MACE-MPA-0 (machine-learned potential) predicts that WSiC2 in P3m1 has a formation energy of 0.11 eV/atom.